First-principles data

According to r2SCAN+U, Th2S3-type Ti2O3 has an average volume of titanium atoms by Bader partitioning of 7.9 Å³ and an average volume of oxygen atoms by Bader partitioning of 10.1 Å³.
According to r2SCAN+rVV10, C12H12O4 [C2/m] has a b-axis electron effective mass of 3.5 m_e, a m_e* along [101] of 4.8 m_e and an effective mass of electrons at an angle of 21° to the crystallographic c axis of 9.2 m_e.
According to r2SCAN, orthorhombic CsBrF2 [Pnma] has an average volume per atom of 27.2 A^3/atom.
According to r2SCAN, Sc5Ir6Sn [Immm] has an average volume of scandium atoms by Bader partitioning of 9.4 Å³, an average volume of iridium atoms by Bader partitioning of 22.8 Å³ and an average volume of tin atoms by Bader partitioning of 15.5 Å³.
According to r2SCAN, LaAg2Zn9 [R-3m] has a ρ × λ (worst axis) of 25.1 ×10⁻¹⁶ Ω m².
At the r2SCAN+rVV10 shifted to the HSE06 gap level, triclinic NiY6I10 [P-1] shows an index of refraction at 589 nm along a principal axis tilted 49° from a of 1.96, an index of refraction at 589 nm along a principal axis tilted 41° from a of 2.21 and a refractive index at 589 nm in a direction 32° from the b axis of 2.30.
According to r2SCAN, La8NiAl2 [C2/m] has a bare Drude plasma energy of 2.38 eV, a minimum Drude plasma frequency over polarization directions of 2.00 eV, a lowest plasmon energy ħω_pl of 11.23 eV, a −ε_1/ε_2 at 633 nm of 0.25, a solar absorptance of an opaque sample of 36 % and a luminous transmittance T_lum for a 10 nm thin film of 18 %.
At the r2SCAN level, the 119Sn Mössbauer spectrum of SnGeSi2 [I-42d] shows a Sn IS vs. CaSnO3 or SnO2 of 1.73 mm/s, a quadrupole splitting ΔE_Q of Sn of -0.08 mm/s, an EFG V_zz (Sn) of 1.01 ×10²¹ V/m² and an EFG asymmetry (Sn) of 0.00.
According to r2SCAN, tetragonal Al2Ru2CaB [P4/mmm] has a Ru 4d orbital occupancy per atom of 7.5, an occupied Ru 4d band center relative to the Fermi level of -2.68 eV, an Al 3p orbital occupancy per atom of 2.2, an occupied Al 3p band center relative to the Fermi level of -2.87 eV, a B 2p orbital occupancy per atom of 2.4 and an occupied B 2p band center relative to the Fermi level of -3.68 eV.
According to r2SCAN, monoclinic Al2Au3Pd2 [C2/m] has a L* value of 82, a color coordinate a* of 6, a CIELAB b* of 14 and a colour coordinate C* (CIELAB) of 15.
At the r2SCAN level, Li2CaPaF8 [I-4] shows an EFG V_zz (Ca) of -0.69 ×10²¹ V/m², an EFG asymmetry (Ca) of 0.00, a magnitude of e²qQ/h at the Ca site of 0.679 MHz and a maximum calcium nuclear quadrupole resonance (NQR) frequency of 0.146 MHz.
At the r2SCAN+rVV10 level, monoclinic HoDyNa2Te4 [P2/m] shows a m*_DOS (electrons) of 1.2 m_e, an electron effective density of states (Nc) at 300 K of 3.2e+19 per cm³, an energy distance from the lowest conduction band to the next of 0.00 eV, a hole effective mass of 0.52 m_e, a hole DOS mass m_dh of 0.98 m_e and an effective DOS N_v (T = 300 K) of 2.4e+19 per cm³.